Calculated properties

| crystal | space group | functional | calculated band gap Eg [eV] |
|---|---|---|---|
| cubic ZnBe3Se4 | P-43m | r²SCANh | 3.69 |